DFT results

[rev-vdW-DF2] monoclinic Sn₄S₃Se₅ (space group Cm, monoclinic), -3% biaxial strain in the (010) plane: energy difference ΔE with respect to the unstrained lattice = 11.14 meV atom⁻¹, mean in-plane stress (negative in compression) = -2.429 GPa
[LAK] trigonal Ti₂ZrN₃ (space group P3̄m1, trigonal), +0.75% uniaxial strain along [0001]: density of electronic states g(E) within roughly 0.2 eV on either side of the Fermi level = 0.365 states/eV per atom
[rev-vdW-DF2] tetragonal SnSiTe (space group P4/nmm, tetragonal), +0.8% biaxial strain in the (001) plane (remark: doubtful): energy difference ΔE with respect to the unstrained lattice = 1.051 meV atom⁻¹
[EAM (force field)] tetragonal Pd₃Co₃Fe₂ (space group P4mm, tetragonal): incompressibility = 181 GPa